DFT results

Cd3HgS2Se2 (space group Cm), (010) surface, 10.8 Å film by GGA-PBE → surface energy 0.22 J/m²
CuInSe2 (space group #156) by GGA-PBEsol → lattice constant a 4.060 Å, lattice constant c 6.715 Å, density 5.827 g/cm³, mean distance to the nearest neighbour 2.446 Å, shortest distance between two atoms 2.384 Å; vs experiment: CuInSe2 (chalcopyrite, I-42d): density = 5.77 g/cm³